Computed values

When AgInS2 (Pna21) is calculated with a search for surface states (r²SCAN) (remark: may differ on a face or cut of like energy), the calculated reach of empty surface states into the gap is 0.00 eV, the calculated reach of filled surface states into the gap is 0.00 eV and the calculated part of the gap that surface states fill is 0.00 eV.
We ran a search for surface states (r²SCAN+rVV10) on HgAl2Te4 (I-4) (remark: may differ on a face or cut of like energy) and found that its calculated reach of empty surface states into the gap is 0.00 eV, its calculated reach of filled surface states into the gap is 0.38 eV and its calculated part of the gap that surface states fill is 0.38 eV.
We ran a search for surface states (r²SCAN+rVV10) on CdSc₂Se₄ (Fd-3m, No. 227) and found that its calculated reach of empty surface states into the gap is 0.00 eV, its calculated reach of filled surface states into the gap is 0.20 eV and its calculated part of the gap that surface states fill is 0.20 eV.
When layered perovskite strontium pyroniobate (Cmc2₁, No. 36) is calculated with a search for surface states (r²SCAN), the calculated reach of empty surface states into the gap is 0.00 eV, the calculated reach of filled surface states into the gap is 0.03 eV and the calculated part of the gap that surface states fill is 0.03 eV.
When Cu₃GeP₇ (P2₁/m, No. 11) is calculated with a search for surface states (r²SCAN), the calculated reach of empty surface states into the gap is 0.00 eV, the calculated reach of filled surface states into the gap is 0.12 eV and the calculated part of the gap that surface states fill is 0.12 eV.
We ran a search for surface states (r²SCAN) on Cu₂CdGeTe₃Se (Cm, No. 8) (remark: a narrow gap among heavy atoms, without spin-orbit coupling) and found that its calculated reach of empty surface states into the gap is 0.00 eV, its calculated reach of filled surface states into the gap is 0.00 eV and its calculated part of the gap that surface states fill is 0.00 eV.
When Cu₂CdSnTe₃Se (Cm, No. 8) is calculated with a search for surface states (r²SCAN+rVV10) (remark: a narrow gap among heavy atoms, without spin-orbit coupling), the calculated reach of empty surface states into the gap is 0.00 eV, the calculated reach of filled surface states into the gap is 0.00 eV and the calculated part of the gap that surface states fill is 0.00 eV.
We ran a search for surface states (r²SCAN) on SrTm₂O₄ (Pnma, No. 62) (remark: 4f levels left out) and found that its calculated reach of empty surface states into the gap is 0.61 eV, its calculated reach of filled surface states into the gap is 0.29 eV and its calculated part of the gap that surface states fill is 0.91 eV.
When MgCd₂O₃ (Cmc2₁, No. 36) is calculated with a search for surface states (r²SCAN) (remark: may differ on a face or cut of like energy), the calculated reach of empty surface states into the gap is 0.00 eV, the calculated reach of filled surface states into the gap is 0.13 eV and the calculated part of the gap that surface states fill is 0.13 eV.
When beta-Al2TiO5 (Cmcm) is calculated with a search for surface states (r²SCAN), the calculated reach of empty surface states into the gap is 0.06 eV, the calculated reach of filled surface states into the gap is 0.00 eV and the calculated part of the gap that surface states fill is 0.06 eV.
When chalcopyrite cadmium silicon diphosphide is calculated with a search for surface states (r²SCAN) (remark: may differ on a face or cut of like energy), the calculated reach of empty surface states into the gap is 0.35 eV, the calculated reach of filled surface states into the gap is 0.00 eV and the calculated part of the gap that surface states fill is 0.35 eV.
When chalcopyrite CuBSe₂ (I-42d, No. 122) is calculated with a search for surface states (r²SCAN), the calculated reach of empty surface states into the gap is 0.57 eV, the calculated reach of filled surface states into the gap is 0.00 eV and the calculated part of the gap that surface states fill is 0.57 eV.
When wurtzite carborundum is calculated with a search for surface states (r²SCAN), the calculated reach of empty surface states into the gap is 0.80 eV, the calculated reach of filled surface states into the gap is 0.03 eV and the calculated part of the gap that surface states fill is 0.82 eV.
We ran a search for surface states (r²SCAN) on Cu₂ZnSiSe₃S (Cm, No. 8) and found that its calculated reach of empty surface states into the gap is 0.00 eV, its calculated reach of filled surface states into the gap is 0.00 eV and its calculated part of the gap that surface states fill is 0.00 eV.
When MgSn(BO₃)₂ (R-3, No. 148) is calculated with a search for surface states (r²SCAN) (remark: may differ on a face or cut of like energy), the calculated reach of empty surface states into the gap is 0.56 eV, the calculated reach of filled surface states into the gap is 1.06 eV and the calculated part of the gap that surface states fill is 1.62 eV.
We ran a search for surface states (r²SCAN) on cubic BAs (F-43m) and found that its calculated reach of empty surface states into the gap is 0.90 eV, its calculated reach of filled surface states into the gap is 0.00 eV and its calculated part of the gap that surface states fill is 0.90 eV.
When Pb₅Te₄Se (I4/mmm, No. 139) is calculated with a search for surface states (r²SCAN+rVV10) (remark: may differ on a face or cut of like energy), the calculated reach of empty surface states into the gap is 0.00 eV, the calculated reach of filled surface states into the gap is 0.00 eV and the calculated part of the gap that surface states fill is 0.00 eV.
We ran a search for surface states (r²SCAN+rVV10) on HgZn2S3 (Cc) (remark: may differ on a face or cut of like energy) and found that its calculated reach of empty surface states into the gap is 0.00 eV, its calculated reach of filled surface states into the gap is 0.04 eV and its calculated part of the gap that surface states fill is 0.04 eV.
We ran a search for surface states (r²SCAN) on Pb₂MgWO₆ (PMW) (Fm-3m, No. 225) (remark: may differ on a face or cut of like energy; the crystal distorts in a learned potential) and found that its calculated reach of empty surface states into the gap is 0.00 eV, its calculated reach of filled surface states into the gap is 0.00 eV and its calculated part of the gap that surface states fill is 0.00 eV.
We ran a search for surface states (r²SCAN) on ZnInAsTe (R3m, No. 160) (remark: may differ on a face or cut of like energy; a narrow gap among heavy atoms, without spin-orbit coupling) and found that its calculated reach of empty surface states into the gap is 0.00 eV, its calculated reach of filled surface states into the gap is 0.05 eV and its calculated part of the gap that surface states fill is 0.05 eV.
When CdZnGe₂P₄ (I-4, No. 82) is calculated with a search for surface states (r²SCAN) (remark: may differ on a face or cut of like energy), the calculated reach of empty surface states into the gap is 0.48 eV, the calculated reach of filled surface states into the gap is 0.00 eV and the calculated part of the gap that surface states fill is 0.48 eV.
When SrLuCuS₃ (Cmcm, No. 63) is calculated with a search for surface states (r²SCAN+rVV10) (remark: may differ on a face or cut of like energy), the calculated reach of empty surface states into the gap is 0.00 eV, the calculated reach of filled surface states into the gap is 0.00 eV and the calculated part of the gap that surface states fill is 0.00 eV.
We ran a search for surface states (r²SCAN+rVV10) on CuPt-ordered InGaP2 (R3m) (remark: may differ on a face or cut of like energy) and found that its calculated reach of empty surface states into the gap is 0.00 eV, its calculated reach of filled surface states into the gap is 0.00 eV and its calculated part of the gap that surface states fill is 0.00 eV.
We ran a search for surface states (r²SCAN) on AcGaO₃ (Pm-3m, No. 221) (remark: may differ on a face or cut of like energy) and found that its calculated reach of empty surface states into the gap is 0.74 eV, its calculated reach of filled surface states into the gap is 0.37 eV and its calculated part of the gap that surface states fill is 1.11 eV.
We ran a search for surface states (r²SCAN) on MgZn₃O₄ (Cm, No. 8) (remark: may differ on a face or cut of like energy) and found that its calculated reach of empty surface states into the gap is 0.00 eV, its calculated reach of filled surface states into the gap is 0.22 eV and its calculated part of the gap that surface states fill is 0.22 eV.
When In₃GaO₆ (R-3, No. 148) is calculated with a search for surface states (r²SCAN) (remark: may differ on a face or cut of like energy), the calculated reach of empty surface states into the gap is 0.17 eV, the calculated reach of filled surface states into the gap is 0.86 eV and the calculated part of the gap that surface states fill is 1.03 eV.
We ran a search for surface states (r²SCAN) on Mg₃MoO₆ (R3, No. 146) (remark: a learned potential puts a cut that couldn't be used 0.43 J/m² lower) and found that its calculated reach of empty surface states into the gap is 0.00 eV, its calculated reach of filled surface states into the gap is 1.31 eV and its calculated part of the gap that surface states fill is 1.31 eV.
When CaGa4O7 (C2/c) is calculated with a search for surface states (r²SCAN) (remark: may differ on a face or cut of like energy), the calculated reach of empty surface states into the gap is 0.00 eV, the calculated reach of filled surface states into the gap is 0.46 eV and the calculated part of the gap that surface states fill is 0.46 eV.
When beta-trisilicon tetranitride (P6₃/m, No. 176) is calculated with a search for surface states (r²SCAN), the calculated reach of empty surface states into the gap is 1.81 eV, the calculated reach of filled surface states into the gap is 0.84 eV and the calculated part of the gap that surface states fill is 2.65 eV.
We ran a search for surface states (r²SCAN+rVV10) on In₂SnTe (I-42d, No. 122) (remark: may differ on a face or cut of like energy; a narrow gap among heavy atoms, without spin-orbit coupling) and found that its calculated reach of empty surface states into the gap is 0.00 eV, its calculated reach of filled surface states into the gap is 0.01 eV and its calculated part of the gap that surface states fill is 0.01 eV.
When HfSe₂S (P2₁/m, No. 11) is calculated with a search for surface states (r²SCAN), the calculated reach of empty surface states into the gap is 0.05 eV, the calculated reach of filled surface states into the gap is 0.03 eV and the calculated part of the gap that surface states fill is 0.07 eV.
When AgCuCdSiTe4 (I-4) is calculated with a search for surface states (r²SCAN) (remark: may differ on a face or cut of like energy), the calculated reach of empty surface states into the gap is 0.00 eV, the calculated reach of filled surface states into the gap is 0.00 eV and the calculated part of the gap that surface states fill is 0.00 eV.